DFT results

PBEsol predicts that orthorhombic As$_{3}$Sc$_{4}$Se [Cmmm, no. 65] (lattice fixed to that of Sc$_{4}$As$_{3}$S) has an electron-phonon coupling constant λ of 0.178 and an electrons' mean free path at 300 K of 15.00 nm.

r2SCAN gives orthorhombic HfSiTa [Fmmm, no. 69] an electron-phonon coupling constant λ of 0.380 and an electrons' mean free path at 300 K of 5.467 nm.